First-principles data

We ran LDA on ScBN2 (No. 59) and found that its DOS near E_F (about ±0.2 eV) is 0.167 states/eV per atom.
When NaLiHfMoO6 (No. 146) is calculated with mBJ, the theoretical E_gap is 2.98 eV.
When Tl2Ga2Se3Te (No. 156) is calculated with PET-OMAD-S+D3(BJ) (machine-learned potential) (remark: without LO-TO splitting), the highest Γ-point phonon frequency is 253 cm-1.
When barium strontium titanium oxide (BaSrTi2O6) (No. 38) is calculated with PBE, the atomic volume is 13.0 Å³ per atom.
When TaCo7 intermetallic (No. 123) is calculated with PBEsol, the largest atomic spin magnetic moment is 1.794 Bohr magnetons.
When Hg2TeS (No. 166) is calculated with LDA, the DOS near E_F (about ±0.2 eV) is 0.540 states/eV per atom and the mean Fermi velocity ⟨v_F⟩ is 6.057 10⁵ m/s.
We ran PBE on tantalum niobium cobalt germanide (Ta2NbCo3Ge3) (No. 46) and found that its largest atomic spin magnetic moment is 0.500 Bohr magnetons.
When lead cadmium telluride (PbCd2Te3) (No. 156) is calculated with PBEsol (remark: without LO-TO splitting), the highest Γ-point phonon frequency is 148 cm-1.
We ran PBE on InGa2NAs2 (P3m1) and found that its formation energy from the elements is 0.03 eV/atom.
We ran PET-MAD-S 1.6 (machine-learned potential) on simple cubic Bi and found that its G_H is 23.25 GPa, its E_Hill is 59.81 GPa, its stiffness matrix element C11 is 119.5 GPa, its stiffness matrix element C12 is 10.27 GPa and its stiffness matrix element C44 is 12.00 GPa. In experiments on Bi (A7, R-3m), the shear modulus is 12.75 GPa (298 K). In experiments on Bi (rhombohedral, R-3m), the Young's modulus is 31.9 GPa.
We ran HSE06 on alpha-GaN and found that its theoretical smallest valence-to-conduction band gap at the same k-point is 2.977 eV. In experiments on it, the band gap is 3.45 eV (wurtzite, 298 K).
We ran LAK on 2H-WS2 (No. 194) (uniaxial strain ε = -2.25% along [11-20]) (remark: doubtful) and found that its electron effective mass m* is 0.53 m_0.
When a nanosheet of CrGeTe3 (biaxially strained in plane by -1.2%) is calculated with PBEsol, the largest atomic spin magnetic moment is 2.979 Bohr magnetons, the E_strain is 2.963 meV atom⁻¹ and the avg. in-plane σ_2D (tension > 0) is -0.970 N/m.
We ran MACE-MPA-0+D3(BJ) (machine-learned potential) on HfGeSi2O8 (Pmmm) (at 10 GPa) and found that its atomic volume is 9.1 Å³ per atom.
We ran LDA on manganese zinc oxide (MnZn2O3) (No. 8) and found that its largest atomic spin magnetic moment is 4.237 Bohr magnetons.
We ran LDA on MoGeO4 (No. 119) and found that its atomic volume is 11.5 Å³ per atom.